Calculations on the (110) RuRhGa2 surface [Fm-3m] (4.2 Å slab) with DFT (PBE) yield a WF of 4.5 eV.
Calculations on a neutral missing Ge atom (site 1 of 4) in Sn3Si4Ge7 [I-4m2] (28-site supercell, all Δμ = 0 relative to the elemental phases) with SevenNet-l3i5 (machine-learned potential) yield an E_f of 2.4 eV.
With RPBE, we obtain for the (110) IrCoAl2 surface [Fm-3m] (8.3 Å slab) (remark: doubtful: it includes the strain energy of another functional's geometry) a surface formation energy of 1.8 J m-2.
With DFT (PBEsol), we obtain for neutral antisite Y on the Mg sublattice (site 2 of 2) in C14 Mg2Y (supercell of 36 atoms) an average outward displacement of the defect's nearest neighbors of 0.078 angstrom and a largest atomic shift in the host crystal of 0.099 angstrom.